DFT results

heavily doped GaAs (F-43m) with 3.12% substitution of Ga by Be ([Be] = 6.9×10²⁰ cm⁻³), neutral dopants in a periodic supercell, undoped r2SCAN lattice parameters, without SOC | LAK on r²SCAN geometries (remark: the same calculation in HSE06 missed its lab check) | calculated ΔE$_g$ (undoped host, same hole density, jellium background): 0.000 eV | optical band gap widening (undoped host, same hole concentration, jellium background): 0.414 eV | hole effective mass from the plasma frequency (undoped host in jellium, same p): 0.427 m₀ | unscreened plasma energy of the undoped host at the same hole concentration with a jellium background: 1.49 eV